Simulation summary

Calculations on In3AlP2As2 in Fmm2 (Amm2 order with 50% unlike pairs) with PBEsol yield a volume of 25.3 Å³/atom. With r2SCAN, we obtain for a freestanding sheet of TiSnSSe₃ (+1% uniaxial strain along the shortest lattice vector) a lattice constant a of 3.684 Å, a lattice constant b of 6.454 Å, a mean distance to the nearest neighbour of 2.543 Å, a height between the outermost atoms of 3.096 Å, a shortest distance from S to its first shell of neighbours of 2.404 Å and a longest distance from S to its first shell of neighbours of 2.601 Å.